DFT results

r2SCAN+rVV10 predicts that the reaction O-GaEt2* + H2O → O-GaEt(OH)* + C2H6 (co-reactant's ligand exchange; following O-H* + GaEt3 → O-GaEt2* + C2H6; the grafted Ga is bonded to one O and one OH of the surface) on hydroxylated wurtzite ZnO(0001), with 5.6 bridging OH per nm² (1.08 nm² cell) (remark: not checked against measurements; the polar slab has an unscreened field) has a binding energy before reaction (negative if bound) of -1.44 eV, a reaction energy ΔE, separated reactants → separated products of -1.05 eV, a reaction energy ΔE, separated reactants → separated products, at the most favorable site found of -1.23 eV, a product-complex energy relative to the separated reactants (products adsorbed, not yet desorbed) of -1.40 eV and a desorption energy E_des (gaseous product) of 0.35 eV.
ωB97X-D3(BJ) predicts that gaseous SiMe2Cl2 (name: dichlorodimethylsilane) has a center–ligand internuclear distance R(Si–C) of 1.850 angstrom, a center–ligand internuclear distance R(Si–Cl) of 2.055 angstrom, a bond angle ∠(C–Si–C) of 114 degrees, an angle subtended at Si by C and Cl of 109 degrees and a bond angle ∠(Cl–Si–Cl) of 108 degrees.
B2GP-PLYP-D3(BJ)//ωB97X-D3(BJ) predicts that the electron-attachment-induced cleavage of vapor-phase IrO2F into neutral IrO2 and the atomic fluorine anion (remark: not checked against measurements) has a thermodynamic threshold (T = 0 K) of 0.78 eV.
harmonic transition-state theory on RPBE//rev-vdW-DF2 gives C–C bond cleavage in star-shaped C4* to give CCC* + C* on the Ru(0001) surface (star-C4: three bare carbon atoms around a fourth) a log₁₀ of the forward rate constant k_f (s⁻¹) at 200 °C of 6.0, a log₁₀ of the forward rate constant k_f (s⁻¹) at 300 °C of 7.3, a log₁₀ of the forward rate constant k_f (s⁻¹) at 400 °C of 8.2 and a lg(k_rev/s⁻¹) at 300 °C, site-normalised, unit coverages of 1.1.